DFT results

We ran G0W0@r2SCAN on the lithium bismuth tantalum oxide Li2BiTaO6 (R-3) and found that its calculated G0W0 band gap is 3.87 eV.
We ran vdW-DF3-opt2 on Si39P2Se40S39 (P1) and found that its volume is 24.6 Å³ per atom.
When the (310) surface of Cu3Sb2Te3 (Pmmn) is calculated with DFT (r2SCAN), the vacuum work function is 4.68 eV.
When LaTiSbO6 (P312) is calculated with hybrid DFT (HSE06), the calculated minimum direct band gap is 4.83 eV and the calculated band-gap energy (incl. SOC) is 4.68 eV.
We ran DFT (r2SCAN) on the sodium copper sulfide NaCu3S2 (I-42d) and found that its calculated density is 4.49 g/cm³, its energy relative to competing phases is 44 meV per atom and its E_coh per atom is 3.61 eV/atom.
When the niobium ruthenium silicide Nb4Ru4Si7 (I4/mmm) is calculated with DFT (r2SCAN), the total magnetic moment per atom is 0.00 Bohr magnetons per atom.
We ran DFT (r2SCAN) on the lithium cobalt vanadium oxide LiCoV4O8 (R3m) and found that its rigidity modulus is 64 GPa and its Young's modulus of elasticity is 172 GPa.
We ran DFT (r2SCAN) on YMo3O6 (P-1) and found that its formation energy per atom is -2.36 eV/atom.
When Ba2CaZrH2O4 (P4/mbm) is calculated with r2SCAN+U ΔSCF, scaled to measurement, the estimated position of the lowest-energy 4f–5d absorption of trivalent cerium is 1.37 eV.
We ran DFT (r2SCAN) on zinc-blende aluminum nitride and found that its Wulff-averaged surface energy is 2.52 J/m², its Wulff area fraction of the main facet family is 100 %, its equilibrium morphology flatness is 1, its elongation of the crystal's equilibrium form is 1, its sphericity Ψ of the equilibrium particle shape is 0.90 and its formation energy at a particle size of 5 nm is -1.389 eV/atom.
When SrIn2S4 (I422) is calculated with hybrid DFT (HSE06), the calculated minimum direct band gap is 3.35 eV.
When the cesium zinc telluride Cs2ZnTe2 (Ibam) is calculated with DFT (r2SCAN), the calculated bandgap is 2.61 eV.
We ran DFT (r2SCAN) on SrPoO3 (R-3) and found that its bulk modulus K is 52 GPa.
We ran DFT (r2SCAN) on the Nb-Pt-Al compound NbPtAl (Cmcm) and found that its formation energy per atom is -0.82 eV/atom.
When CdZn2SiAs2S2 (P-4m2) is calculated with DFT (r2SCAN), the calculated density is 4.60 g/cm³, the energy relative to competing phases is 46 meV per atom and the E_coh per atom is 3.09 eV/atom.
We ran DFT (r2SCAN) on a (10-10)-oriented surface of cesium tungsten telluride CsW3Te3 (P63/m) (remark: on (10−10), next to Cs, Te and W) and found that its r2SCAN E_act for surface dissociation of H2 (gas-phase initial state) is 2.08 eV, its r2SCAN E_act for H2_ads dissociation is 2.14 eV, its energy of the H2 dissociation transition state with the r2SCAN functional is 2.08 eV and its H2 dissociated-state energy with the fragments next to each other (r2SCAN meta-GGA) is 1.94 eV.
We ran r2SCAN+rVV10 on the calcium lanthanum arsenide Ca3LaAs3 (R3c) and found that its rigidity modulus is 32 GPa and its Young's modulus of elasticity is 80 GPa.
We ran r2SCAN+rVV10 on a (1 0 0)-oriented surface of mercury beryllium selenide Hg4BeSe5 (I-4) and found that its surface energy γ is 0.33 J/m².
We ran DFT (r2SCAN) on triclinic magnesium pyrovanadate and found that its rigidity modulus is 44 GPa and its Young's modulus of elasticity is 113 GPa.
When the sodium calcium copper silicide NaCaCuSi (Pmmn) is calculated with DFT (r2SCAN), the volume is 20.6 Å³ per atom.
When the scandium gallium nitride Sc9GaN9 (P4/mmm) is calculated with DFT (r2SCAN), the volume is 11.7 Å³ per atom.
When Er2OS2 (Pnma) is calculated with DFT (r2SCAN) (remark: 4f levels left out), the calculated minimum direct band gap is 1.83 eV.
When LaNiGe (P4/nmm) is calculated with DFT (r2SCAN), the volume is 21.0 Å³ per atom.
When Ag2Ba4As2SeS (P-3m1) is calculated with r2SCAN+rVV10, the volume is 30.1 Å³ per atom.
When Ge11S2 (Cmcm) is calculated with r2SCAN, harmonic, the lowest optical phonon frequency ω_opt(Γ) in r2SCAN (< 0 if imaginary) is -11 cm-1, the r2SCAN maximum zone-center phonon frequency without the nonanalytic correction is 409 cm-1, the lowest r2SCAN vibrational frequency among modes that double the unit cell (negative for an imaginary mode) is -14 cm-1, the r²SCAN minimum phonon frequency (negative if imaginary, otherwise set to 0) is -14 cm-1 and the highest r2SCAN phonon frequency is 410 cm-1.
When the (120) surface of La11Rh4In9 (Cmmm) is calculated with DFT (r2SCAN), the surface energy γ is 0.90 J/m².
We ran DFT (r2SCAN) on GaBe2GeSiN5 (C222) and found that its volume is 9.3 Å³ per atom.
When the strontium tungsten sulfide Sr4W3S7 (Fm-3m) is calculated with DFT (r2SCAN), the total magnetic moment per atom is 0.00 Bohr magnetons per atom.
We ran r2SCAN+U on Ni12LiCsSb2O18 (P-1) and found that its volume is 11.6 Å³ per atom.
When Hf4O2N3 (R-3m) is calculated with DFT (r2SCAN), the volume is 11.9 Å³ per atom.
When the sodium gallium aluminum oxide Na2GaAlO4 (P2/m) is calculated with G0W0 with spin-orbit coupling, the calculated bandgap is 6.91 eV.
We ran DFT (r2SCAN) on the magnesium zinc oxide MgZn3O4 (P-43m) and found that its volume is 11.8 Å³ per atom.